| Formula | System | Theory | Remark | Initial-state indium 1s core-electron binding energy minus its mean value in the film without defects [eV] | In 1s binding energy shift in the initial-state approximation, relative to the same atom without the defect [eV] |
|---|---|---|---|---|---|
| amorphous In-Zn oxide (In:Zn = 5:1) | In atom (bonded to 6 O; 3.73 Å from the defect) at interstitial H (charge -1; as H on metal; nearest metals In at 1.9 Å, In at 1.9 Å, In at 3.2 Å, In at 3.2 Å and In at 3.5 Å) | DFT-r2SCAN | not checked against measurements; a learned potential made the glass; usually not the lowest form at this charge; includes a lasting rearrangement of the glass; without the cell's charged background, about 0.2 eV higher per unit of positive charge; with the core hole its sign may differ | -0.16 | -0.03 |